With r2SCAN, we obtain for TaPt₃ (Pmmn) a N(E_F) including spin-orbit coupling of 0.49 per eV per atom and a cohesive energy per atom with spin-orbit coupling (SOC) of 6.48 eV atom⁻¹. With r2SCAN, we obtain for Ni3Ir (Cmmm) a N(E_F) including spin-orbit coupling of 1.02 per eV per atom and a cohesive energy per atom with spin-orbit coupling (SOC) of 5.02 eV atom⁻¹. Calculations on Y₂MgPt₄Zn₃ (P-4m2) with r2SCAN yield a N(E_F) including spin-orbit coupling of 0.43 per eV per atom and a cohesive energy per atom with spin-orbit coupling (SOC) of 4.34 eV atom⁻¹. Calculations on Y₂Pt₃AlSi₄ (P-4m2) with r2SCAN yield a N(E_F) including spin-orbit coupling of 0.26 per eV per atom and a cohesive energy per atom with spin-orbit coupling (SOC) of 5.64 eV atom⁻¹.